Simulation summary

According to PET-OMat-S (machine-learned potential), Cd3Hg2Zn2Se7 (space group R3m) has a formation energy from the elements of -0.50 eV/atom.
According to DFT-r2SCAN, Cu2InFeSe4 (space group I-42m) has a formation energy from the elements of -0.43 eV/atom.
According to mBEEF, CsRb2SbF6 (space group R3) has a formation energy from the elements of -2.80 eV/atom.
According to vdW-DF-cx, Ba2SrCaCd (space group P4/mmm) has a formation energy from the elements of 0.12 eV/atom.
At the AM05 level, Ag4SnBi (space group P4/mmm) shows a formation energy from the elements of 0.05 eV/atom.
At the r2SCAN+rVV10 level, BeCu2GeSeS3 (space group Cm) shows a formation energy from the elements of -0.60 eV/atom.
According to PET-OMat-S (machine-learned potential), YAlSi (space group Cmcm) has a formation energy from the elements of -0.46 eV/atom.
According to DFT (LDA), CoPt3Si8 (space group Pm-3m) has a formation energy from the elements of -0.55 eV/atom.
At the DFT-r2SCAN level, WNi (space group Pmma) shows a formation energy from the elements of 0.10 eV/atom.
At the PET-MAD-S 1.6 (machine-learned potential) level, Rb2AgRhF6 (space group Fm-3m) shows a formation energy from the elements of -2.27 eV/atom.
At the rVV10 level, YGa2AlN4 (space group Pmm2) (remark: doubtful: it includes the strain energy of another functional's geometry) shows a formation energy from the elements of -0.92 eV/atom.
At the PBEsol+D3 level, In2AlGaSe4 (space group C2) (remark: doubtful: it relaxed to a cell whose proportions differ from the given one's by over 8%) shows a formation energy from the elements of -0.57 eV/atom.